DFT results

[PBEsol] half-Heusler ScPdSb (space group F-43m): bulk modulus K = 112 GPa
[PBEsol] ruthenium, at 9 GPa: bulk modulus K = 394 GPa; vs lab value: Ru (P63/mmc) at ambient pressure: bulk modulus 320.8 GPa (298 K, isothermal)